Computed values

HSE06 gives a Ba2SiO4(010) slab [P21/m] (film thickness 8.5 Å) a theoretical E_g^dir of 4.642 eV.

HSE06 gives a Cd2STe(010) slab [Pmc21] (film thickness 15.0 Å) a conduction band minimum below the vacuum level of 4.18 eV.